| crystal | space group | case | functional | remark | cleavage energy [J/m²] |
|---|---|---|---|---|---|
| 4Ha-tantalum diselenide | - | 2D sheet, 4 layers | r2SCAN+D3(BJ) | - | 0.48 |
| orthorhombic O3Sn2Zn | Pmmn | 2D sheet, 1 layer | LDA | - | 0.23 |
| rhombohedral CaPS3 | R-3 | 2D sheet, 2 layers | HSE06+D3 | - | 0.19 |
| monoclinic Pt2Se3Te | P2_1/m | 2D sheet, 1 layer | rVV10 | - | 0.61 |
| monoclinic S5SeSn2Zr | Cm | 2D sheet, 1 layer | LDA | - | 0.21 |
| monoclinic CaI6Sr2 | C2/m | 2D sheet, 1 layer | rVV10 | - | 0.21 |
| monoclinic GeSSe9Sn4 | Cm | 2D sheet, 2 layers | rVV10 | - | 0.41 |
| HfSnSSe3 | Pm | sheet, 1 layer | r2SCAN+D3(BJ) | - | 0.30 |
| monoclinic Mo2SSe5W | Cm | 2D sheet, 1 layer | PET-OMAD-S+D3(BJ) (machine-learned potential) | - | 0.88 |
| monoclinic GaIn3SSe3 | Pm | 2D sheet, 2 layers | r2SCAN+D3(BJ) | - | 0.28 |
| CoCrS2Br2 | P21/m | sheet, 1 layer | rev-vdW-DF2 | doubtful | 0.29 |
| monoclinic FI2KSn | P2_1/m | 2D sheet, 1 layer | SevenNet-0+D3(BJ) (machine-learned potential) | - | 0.27 |